DFT results

formula & symmetry & case & method & remark & result \\
\hline
P1 Pd4 Si1(110) slab & I41/amd & d_slab = 6.0 Å & optB88-vdW & doubtful & density of states within about 0.2 eV of the Fermi level 0.498 states/eV per atom \\
Ca1 Ge2 Pd1 Pt1 & Cmme & As-for-Ge substitution (5-fold site), site fraction 1/12 & DFT (PBEsol) & - & density of states within about 0.4 eV of the Fermi level 0.474 states/eV per atom \\
plutonium(III) iodide & Cmcm & freestanding sheet, 2-layer-thick film & rVV10 & doubtful & work function 5.5 eV \\
Mo2 Nb1 V1(110) slab & Fm-3m & d_slab = 8.8 Å & HISS+SOC & - & density of states within about 0.2 eV of the Fermi level 0.634 states/eV per atom \\
C3 Hf2 V1 & P-3m1 & - & PET-OMat-S (machine-learned potential) & - & elastic constant C44 190.0 GPa; Poisson's ratio (Hill average) 0.215; longitudinal speed of sound in a polycrystal 6.649 km/s; transverse speed of sound in a polycrystal 4.004 km/s; elastic Debye temperature 587.4 K \\
C2 Hf1 Ta3 & P63/mmc & neutral native Ta interstitial, 48-atom host supercell & HSE06 hybrid DFT & - & density of states within about 0.4 eV of the Fermi level 0.396 states/eV per atom \\
scandium triiodide & R-3 & freestanding sheet, 4-layer-thick film & HISS & - & calculated band gap 3.7 eV \\
TaW5 & C2/m & (110) surface, 9.0 Å film & DFT (PBEsol) & - & work function 4.2 eV \\
Hf2ZrC2N & P3m1 & (11-20) surface, 8.1 Å film & DFT (PBEsol) & - & density of states within about 0.2 eV of the Fermi level 0.283 states/eV per atom \\
CdI2-type silicon(IV) sulfide & P-3m1 & freestanding sheet, 2-layer-thick film & r²SCAN+rVV10 & - & hole mass (harmonic mean over directions) 0.336 m_e \\
Al3 Cu2 Rh1 & P-3m1 & - & PET-OMat-S (machine-learned potential) & without LO-TO splitting & top optical phonon 308 cm-1 \\
Co1 V3 & Pm-3n & Sb-for-Co substitution, site fraction 1/8 & DFT (PBEsol) & - & density of states within about 0.4 eV of the Fermi level 1.120 states/eV per atom \\